DFT results

crystal	space group	theory	remark	V5Cr–Nb5Cr mixing energy (Cmmm endmembers as reference) [meV atom⁻¹]
Nb-V-Cr compound Nb3V2Cr	Cmmm	LDA (VWN)	doubtful: it includes the strain energy of another functional's geometry	36.02